Calculated properties

Q: What does DD-r2SCANH with spin-orbit coupling give for Li2CaHfF8 (I-4)?
A: The smallest vertical gap relative to the band gap Eg, both from DD-r2SCANH is 0.05 eV.

Q: What does DD-r2SCANH with spin-orbit coupling give for Br1 I2 Rb1 (Pnma, orthorhombic)?
A: The smallest vertical gap relative to the band gap Eg, both from DD-r2SCANH is 0.03 eV.

Task: estimate the DD-r2SCANH with spin-orbit coupling result for chalcopyrite AgAlS2.
Answer: smallest vertical gap relative to the band gap Eg, both from DD-r2SCANH 0.01 eV

Task: estimate the DD-r2SCANH with spin-orbit coupling result for Li1 O3 Sb1 (C2/m, monoclinic).
Answer: smallest vertical gap relative to the band gap Eg, both from DD-r2SCANH 0.11 eV

Task: estimate the DD-r2SCANH with spin-orbit coupling result for Cl4 Mg1 Rb2 (I4/mmm, tetragonal).
Answer: smallest vertical gap relative to the band gap Eg, both from DD-r2SCANH 0.18 eV

Task: estimate the DD-r2SCANH with spin-orbit coupling result for Mg2 N3 Y1 Zn1 (P63/mmc, hexagonal).
Answer: smallest vertical gap relative to the band gap Eg, both from DD-r2SCANH 0.00 eV

Task: estimate the DD-r2SCANH with spin-orbit coupling result for Cu3NbSe4 (I-42m).
Answer: smallest vertical gap relative to the band gap Eg, both from DD-r2SCANH 0.21 eV

Task: estimate the DD-r2SCANH with spin-orbit coupling result for Na2LiGa3Te6 (Fdd2).
Answer: smallest vertical gap relative to the band gap Eg, both from DD-r2SCANH 0.00 eV

Q: What does DD-r2SCANH with spin-orbit coupling give for As2 Ba1 Sr1 (P63/mmc, hexagonal)?
A: The smallest vertical gap relative to the band gap Eg, both from DD-r2SCANH is 0.00 eV.

Q: What does DD-r2SCANH with spin-orbit coupling give for Cs3 F7 Hg2 (I4/mmm, tetragonal)?
A: The smallest vertical gap relative to the band gap Eg, both from DD-r2SCANH is 1.72 eV.

Q: What does DD-r2SCANH with spin-orbit coupling give for α-CsPbI3?
A: The smallest vertical gap relative to the band gap Eg, both from DD-r2SCANH is 0.00 eV.

Q: What does DD-r2SCANH with spin-orbit coupling give for CdZr(BO3)2 (R-3)?
A: The smallest vertical gap relative to the band gap Eg, both from DD-r2SCANH is 0.34 eV.